DFT (r2SCAN) run on ScTi₂Zn₂ (No. 12) finished: states at the Fermi level = 0.47 per eV per atom
r2SCAN+rVV10 run on RbBeCrTe₃ (No. 63) finished: states at the Fermi level = 0.14 per eV per atom
DFT (r2SCAN) run on LaSnSi (No. 63) finished: states at the Fermi level = 0.42 per eV per atom
DFT (r2SCAN) run on CaMgPd₂Al₂ (No. 164) finished: states at the Fermi level = 0.41 per eV per atom
DFT (r2SCAN) run on AlCr₂S₄ (No. 227) finished: states at the Fermi level = 0.42 per eV per atom
DFT (r2SCAN) run on YAu₂Ga₂ (No. 139) finished: states at the Fermi level = 0.44 per eV per atom
DFT (r2SCAN) run on CaLaCu₃ (No. 63) finished: states at the Fermi level = 0.59 per eV per atom
DFT (r2SCAN) run on Y2RhIr4Ge3 (P-4m2) finished: states at the Fermi level = 0.43 per eV per atom
DFT (r2SCAN) run on Au₈GeSb₂ (No. 12) finished: states at the Fermi level = 0.30 per eV per atom
DFT (r2SCAN) run on La₅Ru₂Bi (No. 140) finished: states at the Fermi level = 0.79 per eV per atom
DFT (r2SCAN) run on La6YMg5 (Cmmm) finished: states at the Fermi level = 1.04 per eV per atom
DFT (r2SCAN) run on Mg₃Co₂Al₇ (No. 15) finished: states at the Fermi level = 0.36 per eV per atom
DFT (r2SCAN) run on CrCoPt₂ (No. 139) finished: states at the Fermi level = 0.87 per eV per atom
DFT (r2SCAN) run on Ti₃NbCo (No. 12) finished: states at the Fermi level = 1.00 per eV per atom
DFT (r2SCAN) run on Mg₂Au₈Sn (No. 71) finished: states at the Fermi level = 0.29 per eV per atom
DFT (r2SCAN) run on MgVB3 (Cmcm) finished: states at the Fermi level = 0.15 per eV per atom
DFT (r2SCAN) run on ZrTi₂Ni₄As₄ (No. 6) finished: states at the Fermi level = 0.21 per eV per atom
DFT (r2SCAN) run on CaAu6Ga (P4/mmm) finished: states at the Fermi level = 0.33 per eV per atom
DFT (r2SCAN) run on La₃YAg₄ (No. 123) finished: states at the Fermi level = 0.76 per eV per atom
DFT (r2SCAN) run on Mo2Cr (Cmcm) finished: states at the Fermi level = 0.39 per eV per atom
DFT (r2SCAN) run on YAg₂F₆ (No. 71) finished: states at the Fermi level = 0.21 per eV per atom
DFT (r2SCAN) run on RhPtAuIn (F-43m) finished: states at the Fermi level = 0.19 per eV per atom
DFT (r2SCAN) run on Pd₂Au₆Ga (No. 2) finished: states at the Fermi level = 0.34 per eV per atom
DFT (r2SCAN) run on MgFe₃B₄ (No. 63) finished: states at the Fermi level = 0.27 per eV per atom